Calculated properties

formula	symmetry	case	functional	remark	quadrupole coupling eQVzz/h of ¹¹⁵In [MHz]	net spin on the atom (in its Voronoi cell) [electrons]
bixbyite In₂O₃	No. 206	Hg substitutional on In, charge 0, spin 1/2, on the In site with 6 O at a mean 2.19 Å, about C2 symmetry, nucleus: In with 6 O at 2.14 to 2.23 Å, 4.35 Å from the atom with the most spin, mean of 2 alike	r2SCAN on HSE06 geometries	-	-131	-0.002
beta-Ga₂O₃	No. 12	In substitutional on Ga neighboring a Be substitutional on Ga, charge 0, spin 1/2, on the Ga site with 4 O at a mean 1.84 Å and the Ga site with 6 O at a mean 2.00 Å, about C1 symmetry, nucleus: In with 6 O at 2.06 to 2.22 Å, part of the defect, 2.22 Å from the atom with the most spin	PBEsol on HSE06 geometries	-	161	-0.004
wurtzite GaN	No. 186	In substitutional on Ga neighboring a F substitutional on N, charge +1, spin 1/2, about Cs symmetry, nucleus: In with 3 N at 2.12 Å, part of the defect and with the most spin	DD-PBE0 on HSE06 geometries	this charge is never the stable one	236	0.310